Crystal & Symmetry & Case & Functional & Remark & Surface energy [J/m²] \\
\hline
Zr$_{3}$CN$_{2}$(010) surface & #71 & 6.9 Å slab & LDA & doubtful: it includes the strain energy of another functional's geometry & 1.91 \\